[rev-vdW-DF2] atomic N on the stepped Rh(211) surface, 1.4 N atoms/nm², most stable site: z(N) − z(top atoms of clean surface) = 0.74 Å, d_min(N–Rh) = 1.88 Å, AIM atomic charge q_N = -0.68 e
[rev-vdW-DF2] subsurface interstitial N under the Ru(10-11) surface, 1.5 N atoms/nm², most stable site 2.15 to 4.3 Å deep: z(N) − z(top atoms of clean surface) = -3.10 Å, d_min(N–Ru) = 2.01 Å, AIM atomic charge q_N = -1.04 e
[rev-vdW-DF2] TS for inward diffusion of N at Mo(111), the most weakly bound atom of an adsorbed layer of 9.7 N atoms/nm² (5 per cell), with the others left on the surface, between its most stable site up to 2.15 Å deep and that 2.15 to 4.3 Å deep (remark: the layer reconstructs the surface, and other reconstructions may be lower; a whole plane shifted sideways, so it may depend on the slab's size; the saddle leads to a state with another adatom moved): z(N) − z(top atoms of clean surface) = -1.89 Å, d_min(N–Mo) = 1.97 Å, r(N···N) to the closest other N in the layer = 2.96 Å, AIM atomic charge q_N = -1.33 e
[rev-vdW-DF2] subsurface interstitial N under the Si-terminated NbSi2(10-12) surface, the most weakly bound atom of an adsorbed layer of 4.9 N atoms/nm² (5 per cell), with the others left on the surface, most stable site 2.15 to 4.3 Å deep: z(N) − z(top atoms of clean surface) = -2.64 Å, d_min(N–Si) = 1.73 Å, d_min(N–Nb) = 2.06 Å, r(N···N) to the closest other N in the layer = 3.11 Å, AIM atomic charge q_N = -2.08 e
[rev-vdW-DF2] N at a subsurface interstitial site of Si-terminated NiSi2(111), the most weakly bound atom of an adsorbed layer of 5.9 N atoms/nm² (3 per cell), with the others left on the surface, most stable site up to 2.58 Å deep (remark: the layer reconstructs the surface, and other reconstructions may be lower): z(N) − z(top atoms of clean surface) = -2.22 Å, d_min(N–Si) = 1.78 Å, d_min(N–Ni) = 2.02 Å, r(N···N) to the closest other N in the layer = 2.87 Å, AIM atomic charge q_N = -2.08 e
[rev-vdW-DF2] N(ads) on the Si-terminated (011) face of IrSi, axes b < a < c, the most weakly bound atom of an adsorbed layer of 5.1 N atoms/nm² (4 per cell), with the others left on the surface, most stable site (remark: the layer reconstructs the surface, and other reconstructions may be lower; metastable, as a structure with two adatoms bonded lies lower): z(N) − z(top atoms of clean surface) = 0.76 Å, d_min(N–Si) = 1.75 Å, d_min(N–Ir) = 2.07 Å, r(N···N) to the closest other N in the layer = 4.00 Å, AIM atomic charge q_N = -1.26 e
[rev-vdW-DF2] atomic N on the Si-terminated C49-TiSi2(021) surface, axes a < c < b, 1.2 N atoms/nm², most stable site (remark: the real surface would probably be partly covered by its own adatoms): z(N) − z(top atoms of clean surface) = 0.22 Å, d_min(N–Si) = 1.76 Å, d_min(N–Ti) = 2.11 Å, AIM atomic charge q_N = -2.02 e
[rev-vdW-DF2] subsurface interstitial N under the Ni/Si-terminated NiSi(010) surface, axes b < a < c, 1.7 N atoms/nm², most stable site 2.15 to 4.3 Å deep (remark: run without spin, though it may be magnetic): z(N) − z(top atoms of clean surface) = -3.09 Å, d_min(N–Si) = 1.74 Å, d_min(N–Ni) = 1.94 Å, AIM atomic charge q_N = -1.82 e
[rev-vdW-DF2] interstitial N atom beneath the Cu(111) surface, the most weakly bound atom of an adsorbed layer of 5.9 N atoms/nm² (3 per cell), with the others left on the surface, most stable site 2.15 to 4.3 Å deep (remark: this atom moved to a lower site on the surface, so it may no longer be the most weakly bound; a whole plane shifted sideways, so it may depend on the slab's size): z(N) − z(top atoms of clean surface) = -2.87 Å, d_min(N–Cu) = 1.93 Å, r(N···N) to the closest other N in the layer = 3.78 Å, AIM atomic charge q_N = -1.10 e